First-principles data

When atomic Cl adlayer on Cu(111) (0.9 nm² cell) is calculated with rev-vdW-DF2, the work function Φ at 8.9 nm⁻² is 5.99 eV, the average Bader charge per adsorbate at a coverage of 8.9 nm⁻² is -0.45 e, the work function Φ at 10.0 nm⁻² is 6.27 eV, the average Bader charge per adsorbate at a coverage of 10.0 nm⁻² is -0.44 e, the work function Φ at 12.2 nm⁻² is 6.92 eV and the average Bader charge per adsorbate at a coverage of 12.2 nm⁻² is -0.37 e.
We ran r2SCAN+rVV10 on epitaxial Zn strained to the in-plane lattice of Ir(100) (2 monolayers) and found that its work function is 4.49 eV, its closest film–substrate contact to Ir, first film layer is 2.65 Å, its mean Bader charge per first-layer atom is 0.32 e and its surface-layer spin moment per atom, magnitude, from Hirshfeld analysis is 0.00 μB.
When pseudomorphic Au on a WSe₂ monolayer (1 monolayer) is calculated with r2SCAN+rVV10, the work function is 5.99 eV, the closest film–substrate contact to Se, first film layer is 2.81 Å, the mean Bader charge per first-layer atom is -0.03 e, the surface-layer spin moment per atom, magnitude, from Hirshfeld analysis is 0.00 μB and the d-band center (ε_d) of the topmost layer relative to E_F is -2.42 eV.
We ran rev-vdW-DF2//r2SCAN+rVV10 on molybdenum (110) surface, bare before adsorption, with 21.5 × 10¹⁴ F atoms/cm² adsorbed (0.84 nm² cell) (remark: a rebuilt layer, which a real surface needn't reach; r2SCAN+rVV10 missed its lab check on level shifts) and found that its work function is 6.34 eV and its work function change upon surface modification is 1.57 eV.
We ran PBEsol on rescaled r2SCAN geometries on an isolated [111] nanowire with a diameter of 0.81 nm, made of Al1 Ir1 (Pm3̄m) (20 atoms per repeat, as Al10Ir10) (remark: this method missed its lab check on elements' work functions) and found that its work function is 4.80 eV.
We ran rev-vdW-DF2 on Ru(0001) slab with a CHC adsorbate layer (1.02 nm² cell) (remark: at best metastable in rev-vdW-DF2; a forced packing, past saturation) and found that its work function Φ at 10.8 nm⁻² is 3.78 eV and its average Bader charge per adsorbate at a coverage of 10.8 nm⁻² is -0.48 e.
We ran r2SCAN+rVV10 on chlorine-modified NiSi(010) (initially bare, 7.1 adsorbed Cl/nm², Pnma indexing with b as the smallest lattice constant) (1.13 nm² cell) (remark: a rebuilt layer, which a real surface needn't reach; the starting surface has a lower form) and found that its work function is 5.43 eV and its work function change upon surface modification is 0.65 eV.
When an adlayer of iPr-dad on Co/Si-terminated CoSi(100) (1.56 nm² cell, iPr-dad: 1,4-diisopropyl-1,4-diazabutadiene) is calculated with rev-vdW-DF2, the work function Φ at 2.6 nm⁻² is 3.23 eV and the average Bader charge per adsorbate at a coverage of 2.6 nm⁻² is -1.16 e.
When a free-standing 0.45 nm thick (111) film of Pt (Fm-3m) (2 atomic layers) is calculated with RPBE on rescaled PBEsol geometries (remark: this method missed its lab check on elements' work functions), the work function is 5.48 eV.
When pseudomorphic W on Re(0001) (3 monolayers) is calculated with r2SCAN+rVV10, the work function is 5.34 eV, the closest film–substrate contact to Re, first film layer is 2.78 Å, the mean Bader charge per first-layer atom is 0.17 e, the surface-layer spin moment per atom, magnitude, from Hirshfeld analysis is 0.00 μB and the d-band center (ε_d) of the topmost layer relative to E_F is 0.12 eV.
We ran r2SCAN+rVV10 on the NiAl(110) surface carrying 1.1 adsorbed oxygen atoms per nm², with no adsorbates beforehand (0.92 nm² cell) (remark: this method missed its lab check on level shifts) and found that its work function is 4.93 eV and its work function change upon surface modification is 0.05 eV.
When pseudomorphic Fe on fcc Co(100) (2 monolayers) is calculated with r2SCAN+rVV10, the work function is 4.92 eV, the closest film–substrate contact to Co, first film layer is 2.57 Å, the mean Bader charge per first-layer atom is 0.11 e, the surface-layer spin moment per atom, magnitude, from Hirshfeld analysis is 2.93 μB and the d-band center (ε_d) of the topmost layer relative to E_F is -1.11 eV.